Simulation summary

Q: What does optB88-vdW give for the (11-20) surface of HgZnSSe in P3m1 (6.1 Å film) (remark: doubtful: it includes the strain energy of another functional's geometry)?
A: The surface energy is 0.4 J/m².

Task: estimate the GGA-PBE result for neutral antisite vanadium on the niobium sublattice in VNbC₂ (vanadium niobium carbide) in #166 (28 atoms per supercell, pure elements as reference).
Answer: formation energy 0.3 eV

Task: estimate the PET-OMat-S (machine-learned potential) result for neutral antisite tantalum on the tungsten sublattice (Ta(W)) (site 1 of 2) in TaW₂MoSe₈ (tantalum tungsten molybdenum selenide) in #25 (24 atoms per supercell, pure elements as reference) (remark: doubtful: it includes the strain energy of another functional's geometry).
Answer: formation energy -0.5 eV

Q: What does PW91 give for a (110)-oriented surface of rock-salt AgCl in #225 (15.4 Å slab)?
A: The electron affinity is 4.6 eV.
Experimentally, AgCl (Fm-3m) has an electron affinity of 3 eV.

Q: What does GGA-PBEsol give for a (010)-oriented surface of SnGeSeTe in #160 (4.2 Å slab)?
A: The electron affinity is 3.9 eV.

Task: estimate the rSCAN result for P substituting for S in NbWS2Te2 in P-6m2 (25% P).
Answer: density of states within about 0.4 eV of the Fermi level 0.664 states/eV per atom

Task: estimate the DFT-LDA result for a (001)-oriented surface of TiW₂ intermetallic in #69 (20.0 Å slab).
Answer: calculated band gap 0.0 eV

Task: estimate the GGA-PBEsol result for a neutral H interstitial in alpha-cristobalite SiO2 in P43212 (24-atom cell) (remark: doubtful).
Answer: largest spin moment on one atom 0.365 μB

Task: estimate the PBE+D3(BJ) result for an ultrathin sheet of 3R-GaSe (2-layer-thick film).
Answer: electron affinity 4.0 eV
Measurements on GaSe (phase not stated) find an electron affinity of 3.35 eV.

Task: estimate the r²SCAN result for a (001)-oriented surface of rock-salt ZrN (6.8 Å slab).
Answer: mean distance to the nearest neighbour 2.228 Å, distance between the film's outermost nuclei 4.726 Å and shortest distance between two atoms 2.156 Å

Task: estimate the GGA-PBEsol result for InGa2AlP4 in Amm2.
Answer: density 3.921 g/cm³, mean distance to the nearest neighbour 2.379 Å, lattice constant a 3.924 Å, lattice constant b 7.848 Å, lattice constant c 11.14 Å and mean distance from In to its 4 nearest neighbours 2.493 Å

Task: estimate the PBE+D3(BJ) result for an ultrathin sheet of SnMoS₄ (tin molybdenum sulfide) in #59 (1-layer-thick film).
Answer: mean distance to the nearest neighbour 2.451 Å, height between the outermost atoms 3.138 Å, lattice constant a 3.299 Å and lattice constant b 6.236 Å